| crystal | case | functional | remark | result |
|---|---|---|---|---|
| Si(111), with one H on each top Si atom, after replacing 7.8 H per nm² by Cl | reaction H(surface) + HCl(g) → Cl(surface) + H2(g), 1.15 nm² cell | RPBE//r2SCAN+rVV10 | r2SCAN+rVV10 missed its lab check on metals | mean ΔE<sub>rxn</sub> from zero up to this coverage -0.52 eV; coverage-averaged reaction energy, 5.2 nm⁻² → this coverage -0.41 eV |
| initially bare Cu(110), after adsorbing 16.7 F per nm² | reaction F(g) → F(surface), 0.72 nm² cell | r2SCAN+rVV10 | this method missed its lab check; a rebuilt layer, which a real surface needn't reach | mean ΔE<sub>rxn</sub> from zero up to this coverage -3.89 eV |
| Al(111) surface carrying 29.0 adsorbed fluorine atoms per nm², with no termination before adsorption | reaction HF(g) → F(surface) + 1/2 H2(g), A = 0.83 nm² per surface cell | RPBE//r2SCAN+rVV10 | r2SCAN+rVV10 missed its lab check; a rebuilt layer, which a real surface needn't reach | mean ΔE<sub>rxn</sub> from zero up to this coverage -1.65 eV |
| hydroxylated monoclinic HfO<sub>2</sub> (-111) slab, 2.3 terminal OH and 2.3 bridging OH per nm², 4.6 OH per nm² replaced by F | reaction OH(surface) + HF(g) → F(surface) + H2O(g), A = 1.31 nm² per surface cell | RPBE//r2SCAN+rVV10 | not checked against measurements | mean ΔE<sub>rxn</sub> from zero up to this coverage -0.47 eV; coverage-averaged reaction energy, 3.1 nm⁻² → this coverage -0.31 eV |